First-principles data

Task: estimate the DFT-PBE result for Ge5 Si7 (P3m1, no. 156) (remark: doubtful: the gap is so narrow that the bands may be inverted).
Answer: CBM effective mass 0.34 mₑ

Q: What does LAK give for ordered AlP0.25As0.75 (Cm, no. 8) (fixed Ga4PAs3 cell) (remark: doubtful)?
A: The CBM effective mass is 0.37 mₑ.

Task: estimate the r²SCAN+D4 result for NaInBr4 (P3m1) (remark: doubtful: the gap is so narrow that the bands may be inverted).
Answer: CBM effective mass 0.15 mₑ

Task: estimate the GLLB-SC result for rhombohedral Al4C3 (biaxially strained by +0.8% in the (0001) plane) (remark: doubtful).
Answer: CBM effective mass 0.38 mₑ

Task: estimate the PBE+D3 result for AlBN2 (P-6m2) (at 1 GPa).
Answer: CBM effective mass 0.71 mₑ

Q: What does PBE+D3(BJ) give for F3 O1 V1 (Pnc2, no. 30) (biaxially strained by +1.5% in the (100) plane) (remark: doubtful)?
A: The CBM effective mass is 5.57 mₑ.

Task: estimate the DFT-PBE result for lithium bismuth oxide (LiBiO3) (R-3, no. 148).
Answer: CBM effective mass 0.37 mₑ

Q: What does PBE+D3 give for ordered Rb0.5Na0.5PbCl3 (P4/mmm, no. 123)?
A: The CBM effective mass is 0.83 mₑ.

Q: What does DFT-r2SCAN give for La1 O1 S1 (Cmce, no. 64)?
A: The CBM effective mass is 0.67 mₑ.

Q: What does SCAN give for Ta2O5 (Cmmm) (remark: doubtful)?
A: The CBM effective mass is 0.41 mₑ.

Q: What does WC give for gallium aluminum phosphide (GaAl6P7) (Cm, no. 8) (remark: doubtful)?
A: The CBM effective mass is 0.32 mₑ.

Q: What does GLLB-SC give for cadmium zinc selenide (Cd2ZnSe3) (I-4m2, no. 119) (biaxially strained by -3% in the (001) plane)?
A: The CBM effective mass is 0.10 mₑ.